{"formula": "hexagonal Ti6CrGa2", "sg": "P-62m", "xc": "r²SCAN", "nearest neighbours (Ti–Cr) [Å]": 2.51, "nearest neighbours (Ti–Ga) [Å]": 2.74}
{"formula": "Ac3Mg2VO9", "sg": "P-3m1", "xc": "r²SCAN", "nearest neighbours (V–O) [Å]": 1.87, "nearest neighbours (Mg–O) [Å]": 1.99, "nearest neighbours (Ac–O) [Å]": 2.65}